Calculated properties

We ran HSE06@PBE on a Na dopant on a K site (Na$_{K}$) in tetragonal potassium bifluoride (substitution level 1/8) and found that its calculated widest DOS gap near the Fermi level E$_F$ is 9.428 eV and its calculated energy of the lowest unoccupied state relative to the highest occupied state is 9.428 eV.
We ran HSE03 on GeSiN$_2$O (P2$_1$) and found that its calculated widest DOS gap near the Fermi level E$_F$ is 5.157 eV and its calculated energy of the lowest unoccupied state relative to the highest occupied state is 5.157 eV.
We ran r2SCAN meta-GGA on InGa$_5$As$_6$ (P1) and found that its calculated widest DOS gap near the Fermi level E$_F$ is 0.568 eV and its calculated energy of the lowest unoccupied state relative to the highest occupied state is 0.568 eV.
We ran DFT (PBEsol) on GeSi$_2$N$_4$ (R3m) and found that its calculated widest DOS gap near the Fermi level E$_F$ is 2.593 eV and its calculated energy of the lowest unoccupied state relative to the highest occupied state is 2.593 eV.
We ran r2SCAN meta-GGA on neutral antisite Se on the Te sublattice (Se$_{Te}$) (site 3 of 3) in Mo$_4$S$_4$SeTe$_3$ (Pm) (24-atom supercell) and found that its calculated widest DOS gap near the Fermi level E$_F$ is 0.874 eV and its calculated energy of the lowest unoccupied state relative to the highest occupied state is 0.874 eV.
We ran r2SCAN meta-GGA on a Cd dopant on an Al site (Cd$_{Al}$) (next to 4 Sb) in Al$_4$AsSb$_3$ (Amm2) (substitution level 1/16) and found that its calculated widest DOS gap near the Fermi level E$_F$ is 0.497 eV and its calculated energy of the lowest unoccupied state relative to the highest occupied state is 0.000 eV.
We ran PBE0@PBE on a Sb dopant on a Pb site (Sb$_{Pb}$) in CaPbF$_4$ (R$\bar{3}$m) (-1% biaxial strain in the (0001) plane (cubic {111}), 1 in 4 substituted) and found that its calculated widest DOS gap near the Fermi level E$_F$ is 3.775 eV, its calculated energy of the lowest unoccupied state relative to the highest occupied state is 1.758 eV, its net μ$_{spin}$ per cell is 0.988 μB and its highest spin moment of any atom is 0.334 μB.
We ran r2SCAN meta-GGA on a B dopant on a Si site (B$_{Si}$) (site 4 of 5) in SnSi$_{13}$ (R3) (substitution level 1/26) and found that its calculated widest DOS gap near the Fermi level E$_F$ is 0.574 eV and its calculated energy of the lowest unoccupied state relative to the highest occupied state is 0.000 eV.